Computed values

[r2SCAN] cubic LiCu2Al [Fm-3m, #225] (remark: doubtful: it includes the strain energy of another functional's geometry): ΔEf = -0.21 eV atom⁻¹